DFT results

OFR2 gives CoMn$_{2}$Zn (F$\bar{4}$3m, No. 216) a magnetic moment of 1.74 μB per atom.